Computed values

DFT-PBEsol run on hexagonal HfPRu finished: density = 11.76 g/cc, avg. NN distance rNN = 2.512 angstrom, cell parameter a = 6.366 angstrom, lattice parameter c = 3.748 angstrom, average distance from the Hf site to its 11 nearest neighbors = 2.814 angstrom [lab value: a = 6.414, c = 3.753 Å (ordered Fe2P type)]